- CePbAl2O6 (R32): GGA-PBE hole mass (harmonic mean over directions) 1.687 m_e
- RbGaMnO4 (rubidium gallium manganese oxide) (Imm2): PBE+U volume 18 Å³ per atom
- wurtzite ZnO (P63mc): PBE+U hole mass (harmonic mean over directions) 0.612 m_e; vs experiment: hole mass 0.59 m_e (wurtzite, single value)
- ScGaN2 (P3m1): GW (G₀W₀@PBEsol) calculated smallest direct gap 3.230 eV
- Rh-Co-Ni compound RhCo4Ni2 (R3m), (0001) biaxial strain, ε = +3%: GGA-PBE magnetic moment 1.3 μB per atom
- Si4CGe3 (Pm), +2.4% uniaxial strain along [001]: GGA-PBE longest distance from C to its first shell of neighbours 2.225 Å, mean transverse strain -0.336 %
- YMoSi (yttrium molybdenum silicide) (P4/nmm): r²SCAN (remark: doubtful: it includes the strain energy of another functional's geometry) formation energy -0.6 eV per atom
- GaInO3 (gallium indium oxide) (R3c), at the lattice parameters of ScInO3: GGA-PBEsol lowest optical phonon at the zone centre (negative if imaginary) 105.0 cm⁻¹
- MoVTe2Se2 (P3m1): GGA-PBEsol density of states within about 0.2 eV of the Fermi level 0.299 states/eV per atom, spin polarisation near the Fermi level -31.30 %, largest spin moment on one atom 0.686 μB
- MgHgS2 (R3m): SevenNet-l3i5 (machine-learned potential) formation energy -0.8 eV per atom
- Sr2SnTiO6 (strontium tin titanium oxide) (I4/m): DFT-LDA (remark: doubtful: it includes the strain energy of another functional's geometry) formation energy -3.1 eV per atom
- Ba2ScTaO6 (barium scandium tantalum oxide) (Amm2): GGA-PBE formation energy -3.1 eV per atom
- Sn2S2SeTe (P3m1): PBE+D3(BJ) formation energy -0.3 eV per atom
- GeBi2Sb2Te7 (P-3m1), [11-20] axis strained uniaxially by -4.5%: rev-vdW-DF2 mean transverse strain 1.491 %
- In2Ga6Se5S3 (P3m1): DFT-LDA electron effective mass 0.11 electron masses
- CuAu-ordered InGaSb2 (P-4m2): PBE+D3 volume 32 Å³ per atom